Computed values

formula, symmetry, system, functional, remark, result
pentatitanium trisilicide, No. 193, "gold diffusing by the vacancy mechanism, Ti-site substitutional–vacancy pair, vacancy also on the Ti site", r²SCAN, this method missed its lab check, activation energy of diffusion at a fixed vacancy concentration 2.46 eV
"(Sr, Ti)-codoped w-GaN with Sr on 8.33% and Ti on 8.33% of cation sites", -, "zero external stress, random alloy modelled by one Ga40Sr4Ti4N48 SQS, no domain walls", DFT-LDA, the same calculation in r2SCAN+rVV10 missed its lab check, "piezoelectric charge coefficient (d33) 4.3 pm/V; piezoelectric charge coefficient (d31) -2.0 pm/V; piezoelectric charge coefficient (d15) -4.4 pm/V; d33,f with in-plane substrate clamping, along c 2.93 pm/V"
isolated Cr⁰–Au⁰ atom pair, -, "lowest potential curve found, separated-atom asymptote set to zero", scalar-relativistic LDA, not checked against measurements, interatomic potential at 2.2 Å -2.672 eV
Hf2CuGe4, Cmcm, "r2SCAN structure, axes c < a < b", HSE06 + Boltzmann transport with a constant relaxation time, the same calculation in r2SCAN missed its lab check on Hall coefficients for a constant mean free path; a component's sign depends on the scattering that is assumed; so anisotropic that a polycrystal's value can lie far from the mean, "ordinary low-field Hall coefficient R_H for B ∥ a at 295 K (negative for electrons) 9.43 ×10⁻¹⁰ m³/C; ordinary Hall coefficient R_0 at 295 K in a weak field parallel to b (negative for electron-like carriers) -0.150 ×10⁻¹⁰ m³/C; ordinary weak-field Hall coefficient at 295 K with the field along the c axis (negative for electron-like carriers) 7.32 ×10⁻¹⁰ m³/C; ordinary ⟨R_H⟩ (295 K, B → 0, orientation average) 5.54 ×10⁻¹⁰ m³/C"